Computed values

Q: What does GGA-PBEsol give for KLiCdS2 (C2/m)?
A: The formation enthalpy is -1.06 eV per atom.